DFT results

CdHg4S5 (Imm2) by GGA-PBEsol (remark: without LO-TO splitting) → highest-frequency Γ mode without LO–TO splitting 280 1/cm